HSE06+D3 gives HgZnGeS4 (I-4) an E_f of -0.52 eV atom⁻¹. r2SCAN+rVV10 predicts that IrSbPS4Br3 (P-1) has a theoretical density of 4.30 g/cc, a formation energy with respect to competing phases of 63 meV per atom and a cohesive energy of 3.52 eV atom⁻¹. HSE06 predicts that KHC2O (P1) has a computed energy band gap of 0.36 eV. optB86b-vdW gives La4SeSI4 (R-3m) an E_f of -1.78 eV atom⁻¹.